{"formula": "CuAgHgGeS3Te", "sg": "P1", "xc": "HSE12s", "mixing enthalpy with respect to Cm Ag2HgGeS3Te and Cm Cu2HgGeS3Te [meV/atom]": 2.594}